We ran r2SCAN+rVV10 on the SF6 + bare rutile SnO2(110) system (coverage 0.78 per nm², intact) and found that its shortest adsorbate-surface F(ads)···Sn(surf) contact (non-bonded) is 2.67 Å and its largest adsorption-induced change in S-F bond length is 0.039 Å.